In the lab, AlH3 (R-3c) shows a formation enthalpy of -2.73 kcal/mol (hexagonal, 298.15 K, decomposition calorimetry). B3LYP gives AlH3 (space group R-3c) a formation enthalpy of -0.16 eV per atom.